Simulation summary

| Formula | Symmetry | System | Theory | Remark | Result | expt. |
|---|---|---|---|---|---|---|
| HfSn3S6 | R3m | - | r²SCAN+rVV10 | - | net magnetic moment 0.00 μB/atom | - |
| Sc2PtB3C3Bi | R3 | temperature: 300 | r²SCAN | - | lattice thermal conductivity in its best direction at 300 K by the Boltzmann equation in r2SCAN 25.19 W/(m K); mean lattice thermal conductivity with one isotope of each element at 300 K by the Boltzmann equation in r2SCAN 21.99 W/(m K); share of the heat-carrying phonons' scattering that is by four-phonon collisions at 300 K by the Boltzmann equation in r2SCAN 5.4 %; free path beyond which half of the heat is carried at 300 K by the Boltzmann equation in r2SCAN 24.0 nm; lattice thermal conductivity along a at 300 K by the Boltzmann equation in r2SCAN 25.19 W/(m K); lattice thermal conductivity along b at 300 K by the Boltzmann equation in r2SCAN 25.19 W/(m K) | - |
| Al2WSiON4 | P3m1, trigonal | - | r²SCAN+rVV10 | - | bulk modulus 142 GPa | - |
| half-Heusler TiNiGe | - | - | r²SCAN | - | density 6.67 g/cm³ | TiNiGe (NiTiSi type, Pnma): density = 7.11 g/cm³ (293 K, X-ray density, X-ray diffraction) |
| YCu2Si2 (102) surface | I4/mmm, tetragonal | - | r²SCAN | - | work function 3.62 eV | - |
| YCoC | Pmmm, orthorhombic | - | r²SCAN | - | density 5.79 g/cm³; energy above competing phases 22 meV/atom; cohesive energy 5.83 eV/atom; states at Fermi level 0.34 per eV per atom | - |
| ordered In0.25Al0.75As | P-43m, cubic | - | HSE | - | calculated band gap 2.18 eV | - |
| ordered Mg0.5Zn0.5AlSbTe | Pmn2_1, orthorhombic | - | r²SCAN | - | shear modulus 24 GPa; Young's modulus 62 GPa | - |
| Na2MgTe2 | Cmc21 | - | r²SCAN | - | density 3.55 g/cm³; energy above competing phases 2 meV/atom; cohesive energy 2.79 eV/atom | - |
| CuAu2O4 | I4_1/a, tetragonal | - | r²SCAN+U | - | calculated band gap 0.86 eV | - |
| Ni2Ge3O8 | C2/m, monoclinic | - | r²SCAN+U | - | bulk modulus 169 GPa | - |
| Ti4V4Fe15Si9 | F-43m, cubic | - | r²SCAN | - | formation energy -0.36 eV/atom | - |
| ordered Ga0.5Al0.5Sb | I-42d, tetragonal | - | r²SCAN+rVV10 | - | bulk modulus 57 GPa | - |
| Zn2GaO2N (10-11) surface | R3m, rhombohedral | - | r²SCAN | may be polar | surface energy 1.48 J/m2 | - |
| YBiZrO4Se | R3m, rhombohedral | - | HSE06 with spin-orbit coupling | - | spin splitting at the conduction edge in HSE06 641 meV; band gap with spin-orbit coupling in HSE06 2.41 eV; spin splitting at the valence edge in HSE06 0.000 meV; linear coefficient of the valence edge's spin splitting in HSE06 0.00 eV Å; excess of the least direct gap over the band gap with spin-orbit coupling in HSE06 0.33 eV; valley splitting of the valence edge in HSE06 0.000 meV | - |
| CuCdAuSiTe4 | I-4, tetragonal | temperature: 600, bands: hse06, carriers: electrons, doping: 19 | perturbation theory (r²SCAN) | - | electronic permittivity, as AMSET was given it 12.3 | - |
| Mo3Fe2GaN | Fd-3m, cubic | - | r²SCAN | - | largest atomic moment 2.73 μB; magnetisation 0.00 T; size of the spin polarisation at Fermi level 0.00 %; lead of parallel spins over the best other order -53 meV per magnetic atom | - |
| SrHfZr2N4 (01-18) surface | R3m, rhombohedral | - | r²SCAN | - | surface energy 1.23 J/m2 | - |
| KScMo3O8 (11-26) surface | P6_3mc, hexagonal | - | r²SCAN+U | perhaps lowered by a distortion | surface energy 0.72 J/m2 | - |
| Zr2CoNiGeSb | P21/m | (10-1) surface | r²SCAN | - | work function 4.42 eV | - |
| Ca2NiN2 | I4/mmm | - | r²SCAN | - | net magnetic moment 0.00 μB/atom | - |
| Y2CF2 (0001) surface | P-3m1, trigonal | - | r²SCAN | - | surface energy 0.36 J/m2 | - |
| ordered LaGa0.75Al0.25O3 | P-1, triclinic | - | HSE | - | formation energy -2.95 eV/atom | - |
| NaAgGaAlO4 | P2/m, monoclinic | - | HSE | - | calculated least direct gap 3.31 eV | - |